a (110)-oriented tetragonal HfTi3Pd2 surface [P4mm, #99] (slab thickness = 6.6 Å) was studied in r2SCAN+rVV10, where its electronic density of states near the Fermi level (within about 0.2 eV) equals 1.241 states/eV per atom.

Vac_{Si}^0 in tetragonal SnGeSi2O8 [P-4, #81] (cell size N_atoms = 48) was studied in r2SCAN, where its avg. 1NN radial relaxation around the defect (+ outward, − inward) equals -0.200 angstrom and its largest displacement of a host atom equals 0.735 angstrom.

Cr substituting for Si in Ba3SiO5 [I4/mcm] (1 in 4) was studied in PBEsol, where its substitutional energy equals 3.63 eV.

Cd substituting for Si in Zn2SiO4 [I-42d] (1 in 4) was studied in PBEsol, where its substitutional energy equals 9.84 eV.

a (001)-oriented bcc V surface (slab thickness = 10.4 Å) was studied in LDA (remark: doubtful: it includes the strain energy of another functional's geometry), where its surface energy σ equals 2.84 J/m^2. Experimentally, V (bcc, Im-3m) has a mean surface energy of 2.5 J/m².

Within vdW-DF2, Al_{In}^0 (site 2 of 3) in trigonal In3Al5N6P2 [P3m1, #156] (64-atom supercell, elemental reference states) (remark: doubtful: it includes the strain energy of another functional's geometry) is found to have a defect formation energy of -4.07 eV.

Within r2SCAN+rVV10, Vac_{F}^0 (site 2 of 3) in monoclinic MoF5 [C2/c, #15] (cell size N_atoms = 36) (remark: doubtful) is found to have a highest spin magnetic moment among all atomic sites of 1.052 μ_B.

Bi substituting for Ta in Ta2N [P-31m] (1 in 18) was studied in r2SCAN+SOC, where its substitutional energy equals 5.66 eV.

tetragonal Pd4In3Al [P4/mmm, #123] was studied in r2SCAN, where its lattice constant a equals 3.141 angstrom, its c equals 13.49 angstrom, its theoretical density equals 9.947 g/cm^3, its mean nearest-neighbour distance equals 2.757 angstrom and its minimum atomic pair distance r_min equals 2.644 angstrom.

Within MACE-MPA-0 (machine-learned potential), orthorhombic MoRu2Ni2 [Fmm2, #42] is found to have a Hill shear modulus of 96.23 GPa, a polycrystalline Young's modulus (Hill) of 256.1 GPa, an elastic stiffness coefficient c11 of 361.7 GPa, an elastic stiffness coefficient c12 of 175.4 GPa, an elastic stiffness coefficient c13 of 215.6 GPa and an elastic stiffness coefficient c33 of 329.8 GPa.

monoclinic MgCd3Zn2Te4S2 [Cm, #8] was studied in r2SCAN, where its hole conductivity effective mass (directional harmonic mean) equals 0.358 m0 and its excess enthalpy over a mechanical mixture of Cm MgCd3Zn2S6 and Cm MgCd3Zn2Te6 equals 34.63 meV per atom.

Within r2SCAN+D3(BJ), 6R-TaSe2 is found to have an electronic density of states near the Fermi level (within about 0.4 eV) of 0.529 states/eV per atom.

A neutral H vacancy in H6Cu3ZnO6Cl2 [P-3m1] (36-atom cell) was studied in B3LYP (remark: doubtful), where its calculated largest Eg near the Fermi energy equals 1.506 eV.

Within r2SCAN-L, a neutral Si vacancy (next to 1 Nb, 5 Si and 4 Ti) in HfTiNbSi6 [Cm] (36-atom cell) is found to have an electronic density of states near the Fermi level (within about 0.4 eV) of 0.577 states/eV per atom.

Within r2SCAN, a (010)-oriented monoclinic LaRuSi2 surface [P2_1/m, #11] (slab thickness = 6.1 Å) is found to have a mean nearest-neighbour distance of 2.566 angstrom, a slab thickness d between the centres of the outermost atoms of 4.182 angstrom and a minimum atomic pair distance r_min of 2.312 angstrom.

Ni_{Si}^0 in tetragonal ZrNi5Si [P4/mmm, #123] (cell size N_atoms = 28) was studied in r2SCAN, where its electronic density of states near the Fermi level (within about 0.4 eV) equals 0.480 states/eV per atom.

Within SG4, a (100)-oriented tetragonal Ca2Sc2Sb2P surface [I4/mmm, #139] (slab thickness = 4.8 Å) is found to have a vacuum work function of 2.85 eV.

The (11-20) surface of ZrNbRuC [P-6m2] (7.8 Å film) was studied in HSE12s, where its vacuum work function equals 3.50 eV.

Within r2SCANh, In substituting for Ge (4-fold site) in titanite-type CaGe2O5 [C2/c] (1 in 8) is found to have a calculated largest Eg near the Fermi energy of 2.910 eV, a calculated highest occupied to lowest unoccupied eigenvalue gap of 0.487 eV, a total magnetic moment per cell of 1 μ_B and a highest spin magnetic moment among all atomic sites of 0.256 μ_B.

Cu_{Ag} (site 3 of 4) in tetragonal Ag9ZnAl2 [P4/mmm, #123] (1 out of 18) was studied in r2SCAN (remark: doubtful: the k-mesh, or the interpolation on it, may be too coarse), where its lattice constant a equals 4.076 angstrom and its c equals 11.81 angstrom.

a (10-10)-oriented hexagonal YAuSi surface [P-62m, #189] (slab thickness = 6.0 Å) was studied in r2SCAN+rVV10+SOC, where its electronic density of states near the Fermi level (within about 0.2 eV) equals 0.516 states/eV per atom.

Within rMS-RPBEl, a (11-20)-oriented rhombohedral Y3C surface [R-3m, #166] (slab thickness = 7.1 Å) is found to have a vacuum work function of 2.69 eV.

Within r2SCAN, orthorhombic La2Y2Hf3 [Amm2, #38] is found to have a theoretical density of 8.204 g/cm^3, a mean nearest-neighbour distance of 3.281 angstrom, a lattice constant a of 4.747 angstrom, a cell parameter along the b axis of 4.739 angstrom, a c of 35.67 angstrom and an average nearest-neighbor distance around Y (CN = 12) of 3.536 angstrom.

Within vdW-DF3-opt1, a neutral Li interstitial in MgSn2HgTe4 [P2/m] (32-atom cell, from the pure elements) (remark: doubtful: it includes the strain energy of another functional's geometry) is found to have a defect formation energy of -0.93 eV.

Within PBEsol, a neutral F vacancy (site 1 of 2) in Li2PbF6 [R3] (36-atom cell, from the pure elements) is found to have a defect formation energy of 2.98 eV.

Substitutional vanadium on the tin site (next to 2 S and 4 Te) in monoclinic TiSn3S4Te4 [C2, #5] (1 out of 6) was studied in rev-vdW-DF2, where its electronic density of states near the Fermi level (within about 0.4 eV) equals 0.426 states/eV per atom.

Cl substituting for O (3-fold site) in orthorhombic CuGeO3 [Pmma] (1 in 24) was studied in r2SCAN+D3(BJ)-ATM (remark: not the ground state; doubtful: it includes the strain energy of another functional's geometry), where its substitutional energy equals 1.66 eV.

a (110)-oriented tetragonal Li2O surface [P4_2/mnm, #136] (slab thickness = 9.1 Å) was studied in PBEsol, where its calculated electronic band gap equals 2.07 eV. Measurements on bulk Li2O (Fm-3m) find a band gap of 8.0 eV (single crystal).

Within LDA, tetragonal Ru4Al3B2 [P4/mmm, #123] is found to have an electronic density of states near the Fermi level (within about 0.4 eV) of 0.290 states/eV per atom.

A sheet of Ti2Mo3S10 [Cm] (1 layer) was studied in r2SCAN+D3(BJ) (remark: doubtful: the gap is so narrow that the bands may be crossed or inverted), where its calculated electronic band gap equals 0.06 eV.

Vac_{P}^0 in hexagonal Ca5P3H [P6_3/mcm, #193] (cell size N_atoms = 36) was studied in r2SCAN, where its calculated largest Eg near the Fermi energy equals 1.007 eV and its calculated highest occupied to lowest unoccupied eigenvalue gap equals 0.000 eV.

Within PBEsol, RuCo4Al4Si [Amm2] is found to have a volume of 11.5 Å³/atom.